ion-pair production in the gas phase (e + NiOBr → NiBr⁺ + O⁻ + e) was studied in ωB97M-V//ωB97X-D3(BJ) (remark: not checked against measurements; unsure, as CCSD(T) disagrees; a ground state's spin is unsure), where its 0 K thermochemical threshold energy equals 10.67 eV.

Within CCSD(T)//ωB97X-D3(BJ), electron-impact cracking of MoH(CO)3 gas to MoH(CO)2⁺ + CO + 2e⁻ (remark: not checked against measurements; a ground state's spin is unsure) is found to have a 0 K thermochemical threshold energy of 8.91 eV.